Calculated properties

[DD-PBE0] H interstitial in an amorphous Sn-Zn mixed oxide (Sn:Zn = 1:1 by moles of metal), 155-atom supercell, sample 3, EF at the CBM, referenced to ½H2 (remark: a learned potential made the glass; not checked against measurements): minimum formation energy among the sites for charge +1 = -0.79 eV, formation energy of the charge -1 defect at its most stable site, with only hydrides counted in the -1 state = 0.72 eV
[HSE06 (relaxed in HSE06)] H interstitial in an amorphous In-W mixed oxide (In:W = 5:1 by moles of metal), 165-atom supercell, sample 2, EF at the CBM, referenced to ½H2 (remark: a learned potential made the glass; not checked against measurements; includes a lasting rearrangement of the glass): lowest formation energy over all sites for a hydroxyl next to two trapped electrons at charge -1 = -0.41 eV
[r2SCAN meta-GGA] H_i in a-In-Si-Zn-O (In:Si:Zn = 3:1:2), 145-atom supercell, sample 3, EF at the CBM, referenced to ½H2 (remark: a learned potential made the glass; not checked against measurements): minimum formation energy among the sites for charge +1 = -1.15 eV, formation energy of the charge -1 defect at its most stable site, with only hydrides counted in the -1 state = 0.36 eV
[HISS] O-vacancy defect in low-density a-InGaZnO4 (5.53 g cm⁻³), 168-atom supercell, sample 2, EF at the CBM, referenced to ½O2 (remark: a learned potential made the glass; not checked against measurements): minimum formation energy among the sites for charge +2 = 3.35 eV, minimum formation energy among the sites for charge 0 = 2.98 eV
[DD-PBE0] H_i in a-In-Ga-Zn-O (In:Ga:Zn = 2:1:1), 171-atom supercell, sample 3, EF at the CBM, referenced to ½H2 (remark: a learned potential made the glass; not checked against measurements): lowest formation energy over all sites for a hydroxyl next to two trapped electrons at charge -1 = -0.02 eV
[HISS] interstitial H in amorphous Ga-Zn oxide (Ga:Zn = 5:1), 174-atom sample no. 7, Fermi level at the conduction band minimum, against ½H2 (remark: a learned potential made the glass; not checked against measurements): minimum formation energy among the sites for charge +1 = 0.07 eV
[HISS] oxygen vacancy (V_O) in amorphous indium zinc oxide with In:Zn = 1:3, 153-atom supercell, sample 1, EF at the CBM, referenced to ½O2 (remark: a learned potential made the glass; not checked against measurements): minimum formation energy among the sites for charge +2 = 2.51 eV
[HISS] H interstitial in an amorphous In-Si mixed oxide (In:Si = 5:1 by moles of metal), 155-atom supercell, sample 1, EF at the CBM, referenced to ½H2 (remark: a learned potential made the glass; not checked against measurements): minimum formation energy among the sites for charge +1 = -1.01 eV, formation energy of the charge -1 defect at its most stable site, with only hydrides counted in the -1 state = -0.02 eV